Simulation summary

[RPBE] ordered Ta2.5Nb2.5Mo in C2/m: adsorption energy of H by RPBE = -0.869 eV
[r2SCAN] In3Ag2K in Cmcm, (100) surface: work function = 2.80 eV
[r2SCAN] ZrBa4O6 in I4/mmm: shear modulus = 48 GPa, Young's modulus = 123 GPa
[r2SCAN] Ag2Au2In in C2/c, (11-3) surface: work function = 4.53 eV
[r2SCAN] CuCo3Sc4 in P4/mmm: largest atomic moment = 1.26 μB, magnetisation = 0.12 T, size of the spin polarisation at Fermi level = 18 %, lead of parallel spins over the best other order = 6 meV per magnetic atom
[HSE06] emplectite CuBiS2: calculated least direct gap = 1.49 eV; vs experimental value: band gap 1.65 eV
[r2SCAN, against HSE06's band edges] barium trimolybdate in P21/c, Sb_{Mo} center: defect's donor level, below the conduction-band bottom = 2.49 eV, defect's acceptor level, above the valence-band top = 1.66 eV, defect's deepest level, from the nearer band edge = 1.66 eV
[r2SCAN] Nb3Ru5B2 in P4/mbm, (210) surface: surface energy = 3.09 J/m²